DFT results

Formula; Space group; System; Theory; Remark; E_vac − E_CBM [eV]; expt.
w-BN; -; (11-20) facet, 12.8 Å slab; GGA-PBE; -; 2.67; BN (cubic, F-43m): electron affinity -0.3 eV
Sn2PtS4Se2; -; antimony substitutional on selenium in a sheet, substituted fraction x = 1/6; HSE; doubtful; 5.70; -
h-MgO; P63/mmc; (10-10) facet, 18.1 Å slab; GGA-PBEsol; -; 2.14; MgO (Fm-3m): electron affinity 1 eV
BiSbSe3; -; isolated sheet; PBE+D3(BJ); doubtful; 5.24; -
LaCuOS; P4/nmm; (100) facet, 7.9 Å slab; LDA; -; 2.51; -
aluminum indium gallium antimonide (Al2InGa3Sb6); Cm; (010) facet, 19.7 Å slab; LDA; -; 4.38; -
GeBi2SeTe3; R3m; isolated sheet, layer count 1; LAK; doubtful; 4.03; -
Ga2PSb; -; (11-20) film, about 8 Å thick, with Bi for the outermost Sb; GGA-PBE; -; 3.66; -
SnSb2Te4; R-3m; isolated sheet, layer count 1; r2SCAN+rVV10; -; 4.20; -
ordered SnS0.5Se1.5; Pm; isolated sheet, 2-layer-thick film; PBE+D3(BJ); doubtful; 5.38; -
InGaPAs; Cm; (010) facet, 8.3 Å slab; HSE06@PBE; -; 3.71; -
CdI2-type PtSe2; -; isolated sheet, layer count 1; LDA; -; 4.61; -